Simulation summary

formula  system  theory  remark  In 1s XPS binding energy shift (initial-state approximation) referenced to the mean of all In sites in the defect-free film [eV]  defect-induced initial-state shift in the In 1s binding energy of the same atom [eV]
a-InGaZnO4 (low density, 5.24 g/cc)  In atom (bonded to 5 O; 3.33 Å from the defect) at an O vacancy holding one H (charge +1; as H on metal; the missing O was bonded to 1 In, 1 Ga and 1 Zn; nearest metals Zn at 1.8 Å, In at 2.0 Å, Ga at 2.8 Å, Zn at 3.0 Å and Zn at 3.3 Å)  r²SCAN  not checked against measurements; a learned potential made the glass; the structure isn't a minimum in HSE06; without the cell's charged background, about 0.2 eV higher per unit of positive charge; with the core hole its sign may differ  0.26  0.06